| Compound | Symmetry | System | Theory | Result |
|---|---|---|---|---|
| NaTaF6 | #166 | - | DD-r2SCANH | calculated energy gap 12.34 eV |
| Hf2Zr2S5Te3 | #6 | -3.6% uniaxial strain along [001] | r2SCAN+D3(BJ) | lattice parameter along the a axis 6.514 Å; cell length b 3.761 Å; unit cell dimension c 12.56 Å; theoretical density 5.875 g/cm3; average distance from each atom to its closest neighbor 2.609 Å; min. Hf–1NN distance 2.501 Å |
| HfNbSe2Te2 | #12 | +0.5% biaxial strain in the (100) plane | r2SCAN+rVV10 | distance from niobium to the furthest atom in its first coordination sphere 2.812 Å; out-of-plane strain ε⊥ for the (100) orientation -0.327 % |
| Ta2Ir5Co | #38 | -0.5% biaxial strain in the (001) plane | PBEsol | atomic volume 14.1 Å³/atom |